Simulation summary

When LiVO₃ (#148) is calculated with GGA-PBE (remark: doubtful), the electron effective mass m* is 2.29 m_e.